Computed values

Calculations on Ta$_{Co}$ in cubic Laves phase TiCo$_2$ (1 in 16) with r2SCAN+rVV10 yield a DOS within ~0.4 eV of E$_F$ of 1.284 states/eV per atom.

With hybrid DFT (HSE06), we obtain for a neutral Mg-on-Y antisite in SrMg9Y2 (R-3m) (48-atom cell) a DOS within ~0.4 eV of E$_F$ of 0.603 states/eV per atom.

With DFT (r2SCAN), we obtain for a neutral Mn vacancy in CaMnNiP2 (I-4m2) (25-atom cell) (remark: doubtful: it relaxed to a cell whose proportions differ from the given one's by over 8%) a DOS within ~0.4 eV of E$_F$ of 0.466 states/eV per atom.

With BEEF-vdW, we obtain for O$_{i}^{0}$ in Ta$_2$Nb (I4/mmm) (27-atom cell) a DOS within ~0.4 eV of E$_F$ of 1.152 states/eV per atom.

Calculations on V$_{N}^{0}$ (6-fold site) in Mg$_3$TiTa$_3$N$_8$ (R-3m) (30-atom cell) with OFR2 yield a DOS within ~0.4 eV of E$_F$ of 0.203 states/eV per atom.

Calculations on N substituting for O (site 2 of 6) in NbTi3O8 (Pmm2) (1 in 16) with DFT (PBEsol) yield a DOS within ~0.4 eV of E$_F$ of 0.276 states/eV per atom.

With optB88-vdW, we obtain for Pt$_4$Pd$_3$Sb (C2/m) a DOS within ~0.4 eV of E$_F$ of 1.009 states/eV per atom.

With DFT-LDA, we obtain for Ni$_{Pt}$ (6-fold site) in Pt$_3$Se$_4$ (I4$_1$/amd) (1 in 12) a DOS within ~0.4 eV of E$_F$ of 0.394 states/eV per atom.

With DFT (PBEsol), we obtain for Pb substituting for Mg in MgRh2Bi4 (R-3m) (1 in 4) a DOS within ~0.4 eV of E$_F$ of 0.503 states/eV per atom.

Calculations on Co$_{Pt}$ (site 3 of 4) in Pt$_9$AlSn$_2$ (P4/mmm) (1 in 36) with DFT (r2SCAN) yield a DOS within ~0.4 eV of E$_F$ of 0.381 states/eV per atom, a spin polarisation of the electronic states near the Fermi level of -8.88 %, a net spin magnetic moment per cell of 2.832 μB and a maximum site-projected spin moment of 2.015 μB.

With rev-vdW-DF2, we obtain for PdTe$_2$ (P-3m1) a DOS within ~0.4 eV of E$_F$ of 0.494 states/eV per atom.

With SCAN+rVV10, we obtain for V$_{Al}^{0}$ (next to 5 Al, 4 Co and 1 Sc) in ScCo$_4$Al$_8$ (I4/mmm) (26-atom cell) a DOS within ~0.4 eV of E$_F$ of 0.648 states/eV per atom.